Calculated properties

Q: What does r²SCAN give for the (010) Al3CuTi2 surface (Cm) (5.8 Å film)?
A: The WF is 4.07 eV.

Task: estimate the GGA-PBEsol result for a neutral Sb-on-Ga antisite defect (SbGa) (site 3 of 6) in AlGa6As6Sb (P1) (28-atom cell, from the pure elements) (remark: doubtful).
Answer: formation energy 2.21 eV

Q: What does GGA-PBEsol give for the (010) SnSiO4 surface (Cmmm) (6.4 Å film)?
A: The valence band maximum below the vacuum level is 7.57 eV.

Q: What does GGA-PBEsol give for the (001) CoLiAs surface (P4/nmm) (6.1 Å film)?
A: The WF is 3.01 eV.

Task: estimate the r²SCAN result for the neutral Se vacancy (VSe) in Zn2SeS (P-4m2) (32-atom cell, from the pure elements).
Answer: formation energy 3.82 eV

Task: estimate the GGA-PBEsol result for N substituting for C (NC) in AlTi3C (R-3m) (1 in 7).
Answer: substitution energy -2.00 eV

Q: What does r²SCAN give for Cu substituting for Co (site 4 of 4) in VCo4Ni3Si4 (Pm) (25% Cu)?
A: The near-Fermi-level density of states (DOS, window half-width ≈ 0.4 eV) is 0.536 states/eV per atom, the spin polarization around the Fermi energy is -17.63 %, the total magnetic moment per cell is 3.377 μ_B and the largest local spin magnetic moment μ_spin is 1.064 μ_B.

Task: estimate the GGA-PBEsol result for Mo6C5 (C2/m).
Answer: ΔE_f -0.04 eV per atom